Crystal  Symmetry  Case  Theory  Remark  Result
bixbyite Y2O3  -  manganese substituting for yttrium, charge +1, spin 3/2, on the Y site with 6 O at a mean 2.28 Å, about S6 symmetry, nucleus: O with 1 Mn at 2.00 Å and 3 Y at 2.34 to 2.36 Å, 2.0 Å from the atom with the most spin, mean of 6 alike  PBEsol on HSE06 geometries  -  isotropic ¹⁷O HFCC 0.25 MHz; anisotropic part b of the ¹⁷O hyperfine interaction (A∥ = a_iso + 2b) 3.23 MHz; ¹⁷O quadrupole coupling constant -4.29 MHz; ∫(ρ↑ − ρ↓) dV over the atom's Voronoi cell 0.015 electrons
ordered Hf0.5Zr0.5O2  Pc, #7  substitutional tantalum on the hafnium site complexed with substitutional lanthanum on the zirconium site (TaHf–LaZr), polar orthorhombic phase, Hf and Zr in alternate (001) planes, charge +1, spin 1/2, about C1 symmetry, nucleus: O with 1 O at 2.07 Å, 2 Hf at 2.20 to 2.33 Å and 2 Zr at 2.22 to 2.27 Å, 2.07 Å from the atom with the most spin  HSE06  a lower, rearranged state exists  isotropic ¹⁷O HFCC -72.4 MHz; anisotropic part b of the ¹⁷O hyperfine interaction (A∥ = a_iso + 2b) -65.6 MHz; ¹⁷O quadrupole coupling constant -6.40 MHz; ηQ 0.20; ∫(ρ↑ − ρ↓) dV over the atom's Voronoi cell 0.401 electrons; local s-channel spin population (PAW-sphere projection) 0.011 electrons
monoclinic HfO2  P21/c  Nb on Hf's site next to Y on Hf's site, charge +1, spin 1/2, about C1 symmetry, nucleus: O with 2 Hf at 2.14 to 2.16 Å and 1 Y at 2.37 Å, with the most spin  PBEsol on HSE06 geometries  -  isotropic ¹⁷O HFCC -16.9 MHz; anisotropic part b of the ¹⁷O hyperfine interaction (A∥ = a_iso + 2b) -68.0 MHz; ¹⁷O quadrupole coupling constant -7.62 MHz; ∫(ρ↑ − ρ↓) dV over the atom's Voronoi cell 0.467 electrons
β-Ga2O3  C2/m, #12  substitutional indium on the gallium site complexed with substitutional iron on the gallium site (InGa–FeGa), charge 0, spin 5/2, on the Ga site with 6 O at a mean 2.00 Å and the Ga site with 6 O at a mean 2.00 Å, about C1 symmetry, nucleus: O with 3 Ga at 1.86 to 2.07 Å and 1 Fe at 2.10 Å, 2.1 Å from the atom with the most spin  r2SCAN on HSE06 geometries  in a test radical the isotropic part was over 25% off the all-electron value  isotropic ¹⁷O HFCC -10.9 MHz; anisotropic part b of the ¹⁷O hyperfine interaction (A∥ = a_iso + 2b) -2.70 MHz
α-Al2O3  -  substitutional chlorine on the oxygen site complexed with substitutional calcium on the aluminum site (ClO–CaAl), charge +1, spin 1/2, about C1 symmetry, nucleus: O with 4 Al at 1.84 to 1.98 Å, 2.76 Å from the atom with the most spin  PBEsol on HSE06 geometries  -  isotropic ¹⁷O HFCC -2.49 MHz; anisotropic part b of the ¹⁷O hyperfine interaction (A∥ = a_iso + 2b) -5.78 MHz; ¹⁷O quadrupole coupling constant 1.93 MHz; ∫(ρ↑ − ρ↓) dV over the atom's Voronoi cell 0.034 electrons
monoclinic ZrO2  P21/c, #14  substitutional manganese on the zirconium site (MnZr), charge +1, spin 2, about C1 symmetry, nucleus: O with 1 Mn at 1.83 Å and 2 Zr at 2.13 to 2.20 Å, 1.83 Å from the atom with the most spin  r2SCAN on HSE06 geometries  in a test radical the isotropic part was over 25% off the all-electron value  isotropic ¹⁷O HFCC -6.05 MHz; anisotropic part b of the ¹⁷O hyperfine interaction (A∥ = a_iso + 2b) -5.86 MHz
ZnO  -  lithium interstitial defect complexed with substitutional nitrogen on the oxygen site (Li_i–N_O), charge +1, spin 1/2, about Cs symmetry, nucleus: O with 4 Zn at 1.93 to 2.00 Å, 3.14 Å from the atom with the most spin  PBEsol on HSE06 geometries  -  isotropic ¹⁷O HFCC -10.3 MHz; anisotropic part b of the ¹⁷O hyperfine interaction (A∥ = a_iso + 2b) -10.1 MHz; ¹⁷O quadrupole coupling constant 0.51 MHz; ∫(ρ↑ − ρ↓) dV over the atom's Voronoi cell 0.061 electrons
anatase TiO2  I41/amd, #141  substitutional cobalt on the titanium site (CoTi), charge -1, spin 2, about Cs symmetry, nucleus: O with 2 Ti at 1.87 to 1.88 Å and 1 Co at 2.09 Å, 2.09 Å from the atom with the most spin  r2SCAN on HSE06 geometries  in a test radical the isotropic part was over 25% off the all-electron value  isotropic ¹⁷O HFCC -13.0 MHz; anisotropic part b of the ¹⁷O hyperfine interaction (A∥ = a_iso + 2b) -4.00 MHz
α-quartz SiO2  P3221, #154  substitutional magnesium on the silicon site complexed with substitutional germanium on the silicon site (MgSi–GeSi), charge -1, spin 1/2, about C1 symmetry, nucleus: O with 1 Ge at 1.74 Å and 1 Mg at 1.97 Å, with the most spin  PBEsol on HSE06 geometries  HSE06, which gave the structure, may spread the hole too far  isotropic ¹⁷O HFCC -19.7 MHz; anisotropic part b of the ¹⁷O hyperfine interaction (A∥ = a_iso + 2b) -64.6 MHz; ¹⁷O quadrupole coupling constant 7.51 MHz; ∫(ρ↑ − ρ↓) dV over the atom's Voronoi cell 0.439 electrons
alpha-quartz GeO2  -  germanium vacancy complexed with substitutional hafnium on the germanium site (VGe–HfGe), charge -1, spin 1/2, about C1 symmetry, nucleus: O with 1 Ge at 1.70 Å and 1 Hf at 2.02 Å, part of the defect, 3.42 Å from the atom with the most spin  PBEsol on HSE06 geometries  -  isotropic ¹⁷O HFCC 0.03 MHz; anisotropic part b of the ¹⁷O hyperfine interaction (A∥ = a_iso + 2b) -0.18 MHz; ¹⁷O quadrupole coupling constant -6.25 MHz; ∫(ρ↑ − ρ↓) dV over the atom's Voronoi cell 0.000 electrons
zircon-type HfSiO4  -  substitutional lanthanum on the hafnium site (LaHf), charge +1, spin 1, about C1 symmetry, nucleus: O with 1 Si at 1.60 Å, 1 Hf at 2.12 Å and 1 La at 2.44 Å, 2.41 Å from the atom with the most spin  HSE06  the defect's images may have set the spin's place  isotropic ¹⁷O HFCC -2.76 MHz; anisotropic part b of the ¹⁷O hyperfine interaction (A∥ = a_iso + 2b) -8.18 MHz; ¹⁷O quadrupole coupling constant 3.61 MHz; ηQ 0.54; ∫(ρ↑ − ρ↓) dV over the atom's Voronoi cell 0.090 electrons; local s-channel spin population (PAW-sphere projection) 0.001 electrons
tetragonal SrTiO3  -  substitutional ruthenium on the titanium site (RuTi), charge -1, spin 1/2, about C4h symmetry, nucleus: O with 2 Ti at 1.94 to 1.98 Å and 2 Sr at 2.66 to 2.69 Å, 4.26 Å from the atom with the most spin, mean of 4 alike  DD-PBE0 on HSE06 geometries  some of the distortion may be the host's own  isotropic ¹⁷O HFCC -0.52 MHz; anisotropic part b of the ¹⁷O hyperfine interaction (A∥ = a_iso + 2b) -0.62 MHz; ¹⁷O quadrupole coupling constant -1.03 MHz; ∫(ρ↑ − ρ↓) dV over the atom's Voronoi cell 0.003 electrons
MgO  Fm-3m  B on Mg's site next to a vacancy of O, charge 0, spin 1/2, about Cs symmetry, nucleus: O with 5 Mg at 1.98 to 2.06 Å, 2.75 Å from the atom with the most spin  r2SCAN on HSE06 geometries  in a test radical the isotropic part was over 25% off the all-electron value  isotropic ¹⁷O HFCC -17.0 MHz; anisotropic part b of the ¹⁷O hyperfine interaction (A∥ = a_iso + 2b) -2.56 MHz
h-BN  P63/mmc, #194  hydrogen interstitial defect complexed with substitutional oxygen on the nitrogen site (H_i–O_N), at the measured lattice, charge +1, spin 1/2, about Cs symmetry, nucleus: O with 3 B at 1.47 to 1.55 Å, part of the defect, 2.21 Å from the atom with the most spin  PBEsol on HSE06 geometries  -  isotropic ¹⁷O HFCC -28.0 MHz; anisotropic part b of the ¹⁷O hyperfine interaction (A∥ = a_iso + 2b) -6.41 MHz; ¹⁷O quadrupole coupling constant 5.23 MHz; ∫(ρ↑ − ρ↓) dV over the atom's Voronoi cell 0.038 electrons
orthorhombic Si2N2O  Cmc21, #36  substitutional bismuth on the silicon site (BiSi), charge 0, spin 1/2, about C1 symmetry, nucleus: O with 1 Si at 1.63 Å and 1 Bi at 2.10 Å, with the most spin  HSE06  -  isotropic ¹⁷O HFCC -88.0 MHz; anisotropic part b of the ¹⁷O hyperfine interaction (A∥ = a_iso + 2b) -52.6 MHz; ∫(ρ↑ − ρ↓) dV over the atom's Voronoi cell 0.294 electrons; local s-channel spin population (PAW-sphere projection) 0.012 electrons; p-orbital spin population in the atom's PAW sphere 0.266 electrons
zircon (ZrSiO4)  -  substitutional lanthanum on the zirconium site complexed with substitutional lanthanum on the zirconium site (LaZr–LaZr), charge -1, spin 1/2, about Cs symmetry, nucleus: O with 1 Si at 1.61 Å, 1 Zr at 2.09 Å and 1 La at 2.49 Å, 4.53 Å from the atom with the most spin  HSE06  -  isotropic ¹⁷O HFCC -4.67 MHz; anisotropic part b of the ¹⁷O hyperfine interaction (A∥ = a_iso + 2b) -9.04 MHz; ¹⁷O quadrupole coupling constant -3.10 MHz; ηQ 0.44; ∫(ρ↑ − ρ↓) dV over the atom's Voronoi cell 0.051 electrons; local s-channel spin population (PAW-sphere projection) 0.001 electrons